Simulation summary

We ran TASK on r2SCAN geometries on BP (F-43m) at a substitutional Si doping level of 6.7×10²⁰ cm⁻³ (P-site dopant fraction x = 1.56%) (neutral dopants in a periodic supercell, undoped r2SCAN lattice parameters, without SOC) (remark: not checked against measurements) and found that its shift of the valence band maximum on doping, referenced to the host atomic cores is 0.107 eV, its retained spectral weight at the valence band maximum (VBM) is 95 %, its silicon character of the valence band edge is 2.4 %, its doping-induced conduction band edge shift (aligned at the host cores) is 0.038 eV, its unfolded spectral weight of the conduction band minimum is 99 % and its Si contribution to the conduction band minimum is 0.4 %.

When gaseous Se(NEtMe)2 (name: bis(ethylmethylamido)selenium) is calculated with binary-encounter-Bethe (BEB) theory on Hartree-Fock orbitals with an ωB97M-V threshold (remark: this method missed its lab check), the total electron-impact ionization cross section at the peak is 24.5 Å².

When carbon at the Σ11 [1-10](332) symmetrical tilt grain boundary in body-centered cubic tungsten (interstitial solute, areal density 4.25 nm⁻²) is calculated with r2SCAN + Landauer transport (remark: this method missed its lab check on pure metals' clean boundaries; the functionals differ widely on the added resistance; may not be converged), the segregation-induced change in GB specific resistance is -0.12 fΩ m², the ASR (area-specific resistance) is 1.63 fΩ m², the mean electron reflection probability is 57.7 % and the Landauer conductance per unit cross-sectional area is 0.3546 ×10¹⁵ S/m².

We ran HSE06 ΔSCF on r2SCAN+rVV10 geometries on a surface O atom (bonded to H and Si; donating an H bond to Br; 1.3 Å below the adsorbate-free surface's top heavy atom) beside reacted HBr (split into CH3Br (with CH3 from the slab, with no bond to the surface) and H (on O)) on OCH3-terminated α-cristobalite SiO2(101) (4.9 OCH3/nm²) (coverage 0.61 × 10¹⁴ cm⁻²) (remark: its lab check passed, but had no case like this; other products may be lower) and found that its O 1s binding energy (referenced to the vacuum level of the adsorbate-free surface, calibrated to one measured line) is 537.13 eV and its binding energy offset of the oxygen 1s photoemission peak from the substrate's own peak is 0.33 eV.